According to HSE06 on r2SCAN+rVV10 geometries, antipolar o-Hf0.5Zr0.5O2 (Pbca) (in-plane cell vectors of the polar phase's (001) plane scaled by -2% biaxial strain, own orientation of lowest energy, one special quasi-random Hf16Zr16O64 cell) (remark: not checked against measurements) has an offset of the highest occupied level from that of the polar Pca2_1 film, aligned at the anions of -0.15 eV and a conduction-band offset relative to the polar Pca21 film (anion-aligned) of -0.25 eV.
At the HSE06 + one-dimensional multiphonon theory level, Si on N's site next to a vacancy of N in beta-Si3N4 (P63/m) (on the N site with 3 Si neighbours at a mean 1.73 Å and the N site with 3 Si neighbours at a mean 1.74 Å, net spin 0 μB at charge +2 and 1 μB at charge +1, in a metastable form at charge +2) (remark: depends on where the coupling is taken; such values missed their lab check badly, and real capture can be far faster) shows a direct nonradiative multiphonon hole capture cross section at T = 300 K, initial charge state +1 of 3.7e-19 cm², a direct nonradiative multiphonon hole capture cross section at T = 150 K, initial charge state +1 of 2.3e-20 cm², a direct nonradiative multiphonon hole capture cross section at T = 450 K, initial charge state +1 of 1.4e-18 cm², a direct multiphonon rate coefficient for hole capture at T = 300 K into the defect with initial charge q = +1 of 4.2e-12 cm³/s and an E_a of the hole-capture cross-section σ_p(T) around 300 K (initial charge state q = +1) of 0.09 eV.
According to TASK, extra H atom at an interstitial site near the amorphous SiO2/amorphous InGaZnO4 interface (host a-InGaZnO4, depth from interface 1: 5.3 Å, bonded neighbors: 1 O at q = +1, 1 Ga at q = -1) (remark: one site in one model; one charge is only metastable; the glass itself may hold the carrier; the same calculation in HSE06 missed its lab check) has a thermodynamic transition level ε(+1/-1) relative to the valence band maximum of amorphous InGaZnO4 of 2.51 eV.
According to rev-vdW-DF2, surface-bound Al(CH3CH(CH2)CH3)F2 on RuAl (100), Al-terminated has a change in zero-point energy upon adsorption of -0.01 eV, a Bader net charge Q_ads of -0.50 e, a work function shift on adsorption at 1 adsorbate per 1.07 nm² of 0.21 eV and a maximum harmonic vibrational wavenumber of the adsorbate of 3006 cm^-1.